Calculated properties

Calculations on the 121Sb Mössbauer parameters of tetragonal GaPt4Sr2Sb3 (P-4m2) with r2SCAN yield a ⟨δ⟩ relative to InSb of 1.60 mm/s.
Calculations on the 121Sb Mössbauer parameters of tetragonal Au4AgSr2Sb3 (P-4m2) with r2SCAN+rVV10 yield a ⟨δ⟩ relative to InSb of 0.50 mm/s.
Calculations on the 121Sb Mössbauer parameters of triclinic ordered Sr0.5Ca1.5LaSbO6 (P1) with r2SCAN yield a ⟨δ⟩ relative to InSb of 8.21 mm/s.
Calculations on the 121Sb Mössbauer parameters of monoclinic Ni2Sr3Sb4 (C2/m) with r2SCAN+rVV10 yield a ⟨δ⟩ relative to InSb of 0.54 mm/s.
With r2SCAN, we obtain for the 121Sb Mössbauer parameters of tetragonal GaNi12Sb3 (P4/mmm) a ⟨δ⟩ relative to InSb of 2.98 mm/s.
Calculations on the 121Sb Mössbauer parameters of orthorhombic antimony(III) selenide with r2SCAN+rVV10 yield a ⟨δ⟩ relative to InSb of -4.63 mm/s.
With r2SCAN, we obtain for the 121Sb Mössbauer spectrum of Sr2Ni3PdSb4 (P-4m2) a ⟨δ⟩ relative to InSb of 0.82 mm/s.
With r2SCAN, we obtain for the 121Sb Mössbauer parameters of monoclinic Pd3CaSb2 (C2/m) a ⟨δ⟩ relative to InSb of 0.71 mm/s.